DFT results

When the gas-phase dissociative ionization e⁻ + HfFCl2 → HfFCl⁺ + Cl + 2 e⁻ is calculated with CCSD(T)//ωB97X-D3(BJ) (remark: not checked against measurements), the thermochemical threshold energy at 0 K is 12.75 eV.